Simulation summary

cluster of 5 Bi atoms on adsorbate-free Si(100) in the p(2×2) buckled-dimer reconstruction, no reaction with the surface by DFT (PBEsol) (remark: the same calculation in r2SCAN+rVV10 missed its lab check) → energy of the heaped or upright form relative to the flat-lying form 0.83 eV
IGZO [No. 10], zinc-site lithium complexed with gallium-site aluminum, cation-ordered structure, total magnetic moment 1 μB for q = 0 and 0 μB for q = -1 by DD-r²SCAN (remark: the pair isn't bound at some charges) → total mass-weighted distortion ΔQ (0/-1) 2.58 amu^½ Å, maximum displacement of any atom between the q = 0 and q = -1 geometries 0.15 Å
Ir(acac)(CO)2(a) → Ir(CH3C(O)CC(CH3)O)(CO)2(a) + H(a) over Ir(111) with 3.7 nm⁻² of preadsorbed NH, 1.61 nm² cell, acac: acetylacetonate by rev-vdW-DF2 (remark: this method missed its lab check on clean surfaces' barriers; the layer has a lower arrangement that the search missed; the barrier may be far too high, as the path may not begin at the reactant's lowest pose; the search may have missed a lower arrangement of the layer) → activation energy from the adsorbed reactant 1.05 eV, ETS relative to the gas-phase reactant -1.58 eV, ETS(covered) − ETS(clean), both relative to the gas phase 0.39 eV
gallium nitride, gallium-site cadmium complexed with gallium-site calcium, charge +1, spin 3/2, about C1 symmetry, nucleus: Ga with 4 N at 1.92 to 1.96 Å, 1.96 Å from the atom with the most spin, the lower in isotropic coupling's size of 2 such by HSE06 hybrid DFT (remark: a state with opposed spins is lower; the ground state is unsure; the isotropic part lacks core polarization) → principal value of A(⁶⁹Ga) closest to zero -31.5 MHz, ⁶⁹Ga A-tensor eigenvalue of intermediate magnitude -32.9 MHz, ⁶⁹Ga principal hyperfine coupling constant (largest in magnitude) -33.6 MHz
galena (lead sulfide), sulfur-site germanium by HSE06 hybrid DFT (remark: a charge may not be stable; a further charge may be stable; this method missed its lab check) → maximum stable charge state 2 e
zinc-blende boron arsenide, boron-site titanium, spin-polarized, total moment 0 μB at charge state +1 and 1 μB at charge state 0, not the lowest-energy structure but a metastable one at charge state +1 by r2SCAN meta-GGA → total mass-weighted distortion ΔQ (+1/0) 0.57 amu^½ Å, maximum displacement of any atom between the q = +1 and q = 0 geometries 0.02 Å
cubic diamond (carbon), lithium at a substitutional site, charge -1, spin 1, about Cs symmetry, nucleus: C with 4 C at 1.53 to 1.55 Å, 4.48 Å from the atom with the most spin, mean of 2 alike by PBEsol on HSE06 geometries → ¹³C Fermi contact term a 7.69 MHz, b(¹³C) (where A∥ = a + 2b) 1.38 MHz, net unpaired spin inside the atomic Voronoi polyhedron 0.020 electrons
[Mn(C3H3O4)(H2O)4]⁺(aq) = [Mn(C3H2O4)(H2O)4](aq) + H⁺(aq), ligand, in any protonation state: malonate by PBE0-D3(BJ)/SMD//B3LYP-D4 with no outer waters and a literature proton hydration energy (remark: the same calculation in ωB97M-V/SMD missed its lab check; the method's mean absolute error on like measurements is 4.1 log units) → acid dissociation constant (pKa) at 25 °C 3.0
TiN/o-Hf0.5Zr0.5O2/TiN stack in short circuit ((001)-oriented Pca2_1 film, Ti-terminated (111) electrodes), 8 cation planes thick, ordered alloy, rock-salt TiN strained to fit the film, abrupt single-domain model, polarization counted from cubic fluorite, with Ta in place of the metal of the electrode's first plane at its top interface by RPBE on r²SCAN+rVV10 geometries (remark: not checked against measurements; such voltages were far off in lab checks, mostly with the wrong sign) → V_built-in (top-electrode minus bottom-electrode electron barrier, zero electric displacement) 0.45 V
MgZn3Se4 [P-43m], interstitial P, an ordered alloy, with the pure elements as reservoirs by HSE06 hybrid DFT (remark: a lower state may be missing; the guest may have taken a host atom's site; not checked against measurements) → defect formation energy at the valence band maximum (q = +3) 1.05 eV
TaC/o-ZrO2/TaC stack in short circuit ((001)-oriented Pca2_1 film, Ta-terminated (111) electrodes), 8 cation layers, rock-salt TaC strained to match the film, abrupt interfaces, single domain, polarization referenced to cubic fluorite by LDA on r²SCAN+rVV10 geometries (remark: the same calculation in HSE06 missed its lab check) → electron Schottky barrier height with polarization pointing away from the interface 0.65 eV
Ru-substituted 2H-MoS2 (P63/mmc, 4.17% of Mo replaced, N_Ru = 7.7×10²⁰ cm⁻³), bulk layered crystal, periodic array of neutral dopants, at the undoped r2SCAN+rVV10 lattice, a competing form, site symmetry -6m2 by r²SCAN+rVV10 (remark: not checked against measurements) → total-energy difference relative to the preferred form with mm2 site symmetry 0.23 eV, mean Ru nearest-neighbour bond length 2.376 Å, displacement of the Ru atom from its ideal lattice site 0.00 Å, M_tot per dopant 1.99 μ_B
gaseous Al(OH2), name: aquaaluminium by binary-encounter-Bethe (BEB) theory on Hartree-Fock orbitals with an ωB97M-V threshold (remark: this method missed its lab check; a structure keeps a stray imaginary mode) → peak electron-impact TICS 8.56 Å²
iridium monosilicide [No. 62], vacancy-mediated niobium diffusion, replacing iridium, paired with an iridium vacancy, b the shortest and c the longest axis by PBEsol on r²SCAN geometries (remark: not checked against measurements) → vacancy–solute binding energy, positive for attraction 0.21 eV
(-111) facet of monoclinic HfO2 hydroxylated to 2.3 terminal and 2.3 bridging OH sites per nm², band of the O-H stretch of OH bonded to Hf (one mode per cell) at the reacting site after the step O-H* + O-Hf(OH)3* → (O)2Hf(OH)2* + H2O (earlier: HfCl4 binds at O-H and loses Cl as HCl, then H2O replaces the grafted group's Cl with OH, releasing HCl (three times)), simulation cell of 1.3 nm² by rev-vdW-DF2 (remark: such values missed their lab check in r2SCAN+rVV10; the product may have lower forms) → ν̃_harm 3798 1/cm
amorphous oxide with a metal composition of In:Ga:Zn = 4:1:1, metal atom (of those within 4 Å) whose 1s level changes most at an O vacancy (charge +2) by LAK ΔSCF on r²SCAN geometries (remark: not checked against measurements; a learned potential made the glass; without the cell's charged background, about 0.2 eV higher per unit of positive charge; most sites include a lasting rearrangement of the glass) → In 3d core-level shift (CLS) averaged over 22 In sites and referenced to the mean In binding energy in the defect-free film 0.43 eV, In 3d XPS binding-energy shift from the element's average in the defect-free film (lowest of 22 sites occupied by In) -0.68 eV, In 3d core-level binding energy shift relative to the In average in the defect-free film (maximum over 22 sites where the atom is In) 0.90 eV
a parallel bilayer of GaSe in AbbA AbbA stacking, at +2% biaxial strain, sites lettered from the bottom, anions in capitals by r²SCAN+rVV10 (remark: not checked against measurements) → ΔE vs. AbbA BccB stacking 73.01 meV per unit cell, vertical distance between the nearest atomic planes of adjacent layers 3.977 Å
an antiparallel bilayer of CdI2 in AbC AcB stacking, sites lettered from the bottom, anions in capitals by HSE06 on r²SCAN+rVV10 geometries (remark: not checked against measurements) → calculated bandgap energy 3.3 eV
amorphous indium zinc oxide with an atomic In:Zn ratio of 1:2, O atom (bonded to 3 In and 1 Zn; 2.70 Å from the defect) at interstitial H (charge -1; as H on metal; nearest metals Zn at 1.8 Å, In at 2.0 Å, In at 2.1 Å, Zn at 2.9 Å and Zn at 2.9 Å) by LAK on r²SCAN geometries (remark: such values missed their lab check; a learned potential made the glass; usually not the lowest form at this charge; includes a lasting rearrangement of the glass) → oxygen-17 quadrupolar coupling C_Q 2.71 MHz
gaseous TiFCl2, name: dichlorofluorotitanium by binary-encounter-Bethe (BEB) theory on G0W0 levels//ωB97X-D3(BJ) (remark: not checked against measurements) → peak electron-impact TICS 11.1 Å², electron kinetic energy at the ionisation cross-section peak (E_peak) 78 eV
H loss from CH2N* to give HCN* and H* on the Si-terminated (110) facet of Mo3Si already carrying 17.7 Si adatoms per nm², A = 1.35 nm² by optB88-vdW//rev-vdW-DF2 (remark: not checked against measurements; the surface itself rearranges; the layer rearranges into a higher form than its reference, and a lower one may exist; the layer rearranges into a lower form than its reference; the search may have missed a lower arrangement of the layer) → reaction energy relative to isolated adsorbed species, without coadsorbate interactions 0.48 eV
clean (100) surface of MgO, F atom (bonded to C, and to Mg of the surface; F-C 1.44 Å, F-surface Mg 2.22 Å; one of 2 alike) of intact adsorbed hexafluorobutadiene, coverage = 0.71/nm2 by HSE06 ΔSCF on r²SCAN+rVV10 geometries (remark: its lab check passed, but had no case like this; at best metastable, as a reacted form is lower) → EB(F 1s) (adsorbate-free surface E_vac = 0, calibrated to one experimental line) 691.03 eV
gas-phase addition reaction of MoOCl3 with Si2H6 giving Mo(SiH3O)(SiH3)Cl3 by transition-state theory with Eckart tunneling on PW6B95-D3(BJ)//ωB97X-D3(BJ) (ωB97X-V for some structures) (remark: not checked against measurements; may be far slower at low pressure) → log₁₀ of the rate coefficient in cm³ molecule⁻¹ s⁻¹ at 100 °C in the high-pressure limit -25.0, log₁₀ of the rate coefficient in cm³ molecule⁻¹ s⁻¹ at 200 °C in the high-pressure limit -23.0, log₁₀ of the rate coefficient in cm³ molecule⁻¹ s⁻¹ at 300 °C in the high-pressure limit -21.6, log₁₀ of the rate coefficient in cm³ molecule⁻¹ s⁻¹ at 400 °C in the high-pressure limit -20.6
amorphous Ga-Zn oxide (Ga:Zn = 5:1), O atom (bonded to 2 Ga and 1 Zn; 3.71 Å from the defect) at an O vacancy holding one H (charge -1; as H on metal; the missing O was bonded to 3 Ga; nearest metals Ga at 1.8 Å, Ga at 1.8 Å, Ga at 1.9 Å, Zn at 3.6 Å and Ga at 3.6 Å) by HSE06 on r²SCAN geometries (remark: such values missed their lab check; a learned potential made the glass; metals trap two of the electrons) → oxygen-17 quadrupolar coupling C_Q 5.28 MHz
aqueous conversion of [TaO(C9H6NO)(OH)3]⁻ (distorted octahedral, singlet, ligand bound by 1 phenolic O and 1 ring N) to [Ta(C9H6NO)(OH)5]⁻ (octahedral, singlet, ligand bound by 1 phenolic O), balanced by liquid water; ligand, in any protonation state: 8-hydroxyquinolinate by LC-ωPBE-D3(BJ)/SMD//B3LYP-D4 with no outer waters (remark: not checked against measurements) → ΔG⦵ at 25 °C 36.5 kJ mol⁻¹
tungsten replacing nickel at a Σ5 (210)[001] symmetrical tilt boundary in CsCl-structured NiAl, 1.36 solute atoms/nm² by r2SCAN meta-GGA → minimum W-Ni distance 2.42 Å, minimum W-Al distance 2.55 Å, net Bader charge of the W solute atom -1.96 e, increase in normal expansion over the pure, solute-free grain boundary 0.04 Å
short-circuited metal/ferroelectric/metal stack of wurtzite Al0.67Sc0.33N (0001) on Mo(110), topped by W(110), 8 cation planes thick, ordered alloy with zigzag chains of the rarer cation, bcc Mo and bcc W strained to fit the film, abrupt single-domain model, polarized away from the top interface by PBEsol on r²SCAN+rVV10 geometries (remark: the same calculation in HSE06 missed its lab check) → electron Schottky barrier height with polarization pointing away from the interface 0.74 eV, n-type SBH (polarization into the interface) 1.15 eV, Φp (P pointing away from the interface) 2.11 eV, Φp (P pointing toward the interface) 1.69 eV
substitutional Sn replacing one N atom at a depth of 4.3 Å beneath the TiN(100) surface by rev-vdW-DF2 → height of the tin atom over the uppermost atoms of the pristine surface -4.20 Å, Sn displacement from the ideal lattice site 0.10 Å, d_min(Sn–Ti) 2.37 Å, Bader charge on Sn -0.62 e, maximum host-atom displacement Δr_max 0.43 Å
(Zn, Zr)-codoped w-GaN with Zn on 8.33% and Zr on 8.33% of cation sites, ε = +2% (biaxial), (0001) film, Ga40Zn4Zr4N48 SQS supercell, collective wurtzite-to-wurtzite inversion via the layered-hexagonal geometry by DFT-LDA (remark: not checked against measurements) → ferroelectric switching energy barrier 353.3 meV per formula unit, energy of the switched state relative to the initial state, with the dopant sites unchanged -2.8 meV per formula unit, ½ΔP on switching, c-axis component 120.1 μC cm⁻²
Ti-decorated Σ27 (115)[1-10] STGB in face-centered cubic Cu, substituted for Cu, areal solute concentration 3.01 atoms/nm² by PBEsol + Landauer transport (remark: the same calculation in r2SCAN missed its lab check on pure metals' clean boundaries; may depend on the cell's size; may not be converged) → segregation-induced change in GB specific resistance 0.257 fΩ m², ASR (area-specific resistance) 0.378 fΩ m², average electron reflection coefficient 30.0 %, Landauer conductance per unit cross-sectional area 0.7926 ×10¹⁵ S/m²
wurtzite-phase Ga0.67Sc0.33N(0001) layer between two tantalum (110) contacts held at the same potential, 8 cation planes thick, ordered alloy with zigzag chains of the rarer cation, bcc Ta strained to fit the film, single domain, at the interface that the polarization points toward by r²SCAN+rVV10 (remark: not checked against measurements; the electrode is strained by up to 6.4%; an interface reacted; the film reconstructed here) → areal density of N(film)–Ta(electrode) contacts 28.2 per nm², smallest interatomic separation between film-side N and electrode-side Ta 2.03 Å, interatomic distance averaged over N(film)···Ta(electrode) contacts 2.23 Å, areal density of Ga(film)–Ta(electrode) contacts 25.8 per nm², smallest interatomic separation between film-side Ga and electrode-side Ta 2.66 Å, interatomic distance averaged over Ga(film)···Ta(electrode) contacts 2.88 Å
lithium tantalate [No. 161], LiNbO3 prototype, isotropic in-plane tensile strain in (0001), out-of-plane dimension relaxed by r2SCAN meta-GGA (remark: on a k-mesh that may miss the band edges) → calculated band-gap energy under 0% equibiaxial strain 4.34 eV, calculated band-gap energy under 0.8% equibiaxial strain 4.31 eV, calculated band-gap energy under 2% equibiaxial strain 4.26 eV, calculated band-gap energy under 4% equibiaxial strain 4.15 eV, calculated band-gap energy under 6% equibiaxial strain 4.04 eV